| Crystal | System | Functional | Remark | Result |
|---|---|---|---|---|
| Ru(0001) with a quarter monolayer of atomic oxygen adsorbed at hcp hollows in a (2×2) arrangement | O atom (bonded to C, and to Ru of the surface) of intact adsorbed acetic acid, adsorbed at an areal density of 0.99/nm² | RPBE ΔSCF on r2SCAN+rVV10 geometries | not checked against measurements | O 1s binding energy plus the adsorbate-free surface's work function minus the 1s binding energy of O bonded to C in gaseous AcOH -1.05 eV |
| brookite-type TiO2 with 2 Bi on the Ti sublattice and 1 vacancy on the O sublattice per 16 formula units | energetically preferred among sampled configurations, mechanically free, P1 structure | r2SCAN+rVV10 | not checked against measurements; the brookite cell's phonons weren't tested | ⟨Ti–X⟩ bond length 1.941 Å; effective co-ordination number of titanium 5.6; ⟨Bi–X⟩ bond length 2.206 Å; effective co-ordination number of bismuth 4.8 |